Calculated properties

crystal  space group  system  functional  remark  electron effective mass m* [m_e]
GaIn7Se5S3  #6  -  HISS  -  0.17
In3AsSSe2  Pmn21  -  r2SCAN meta-GGA  -  0.13
aurous iodide  #12  two-dimensional crystal, 1-layer  r2SCAN+D3(BJ)  -  1.16
SnPb2CaTe2S2  #10  -  r2SCAN meta-GGA  doubtful: the gap is so narrow that the bands may be inverted  0.19
ZnCs2SbH  #11  -  AM05  -  0.43
Cu3Fr3Sb2  #166  -  r2SCAN+SOC  -  0.36
β-disodium disulfide  -  -  PBEsol+D3  -  0.51
Ca5SrSe6  #12  -  r2SCAN+D3(BJ)  doubtful  0.39
SnCd3At8  #6  -  r2SCAN+rVV10  -  0.24
SnPbSe2  #160  two-dimensional crystal, 1-layer  rVV10  doubtful: the gap is so narrow that the bands may be inverted  0.18
BaCa3La2Nb2O12  Pm  -  DFT (PBEsol)  -  1.00
CsPbSe3  P-1  -  HSEsol  -  0.47
SnZrSe4  #11  two-dimensional crystal, 1-layer  r2SCAN+rVV10  -  0.59
Ga4AlN3As2  #1  -  DFT (PBEsol)  -  0.09
BiSBr  P21/m  sheet, 1 layer  HISS  -  0.29
TlYGeBr6  #149  -  DFT-LDA  -  1.91
GaGeSe  #166  -  HISS  -  0.13
Sr2SbAsO6  C2/m  -  r2SCAN meta-GGA  -  0.32
HgAlBSnO6  #146  -  SCAN+rVV10  -  0.33
ZrHf2S2Se4  #12  two-dimensional crystal, 1-layer  HSE06+D3  doubtful  0.37
GeBiSbTe4  #8  -  DFT-LDA  doubtful  0.17
YLa5C3Se3  #8  -  r2SCAN meta-GGA  -  0.42
Cs3TlCd2Ti2O8  P-4  -  BEEF-vdW  -  0.73
AlGa3BAs5  #44  -  r2SCAN meta-GGA  -  0.14
HfBaSe3  #63  -  HISS+SOC  -  0.26
CsK5S6  Amm2  -  DFT (PBEsol)  -  0.50
BiAg3Rb2CsSb  #160  -  DFT (PBEsol)  -  0.27
Zn2HgMg2Se5  #119  -  r2SCAN+SOC  -  0.15
rubidium germyl  #11  -  DFT (PBEsol)  -  0.77
mercury(II) selenide  #62  two-dimensional crystal, 2-layer  rev-vdW-DF2  -  0.20
PtSn2S6  #12  two-dimensional crystal, 1-layer  rev-vdW-DF2  -  0.76
Mg6SSe5  #12  -  r2SCAN meta-GGA  doubtful  0.31